First-principles data

amorphous InGaZnO4 (cooled at 3 K/ps), O atom (bonded to 1 In, 1 Ga and 1 Zn; 3.55 Å from the defect) at an O vacancy (charge 0; the missing O was bonded to 1 In, 1 Ga and 2 Zn; nearest metals In at 1.5 Å, Ga at 1.8 Å, Zn at 2.2 Å, Zn at 2.7 Å and Ga at 3.5 Å) by DFT-r2SCAN (remark: not checked against measurements; a learned potential made the glass; includes a lasting rearrangement of the glass; with the core hole its sign may differ) -> initial-state O 1s core-level shift (CLS) from the mean O binding energy in the defect-free film -0.42 eV, initial-state O 1s core-level shift (CLS) from the same atom's binding energy in the pristine structure 0.02 eV